r²SCAN gives orthorhombic ZnSb (space group Pbca) a longest distance from Zn to its first shell of neighbours of 2.860 Å.
PBE+D3 predicts that LiCaGaAs2 (space group P3m1) (-1.2% biaxial strain in the (0001) plane) has a lowest optical phonon at the zone centre (negative if imaginary) of 81.27 cm⁻¹.